## A-site-ordered spinel CuGaCr4S8
SOGGA11 results
remark: not the ground state
calculated energy gap between occupied and unoccupied states: 0.000 eV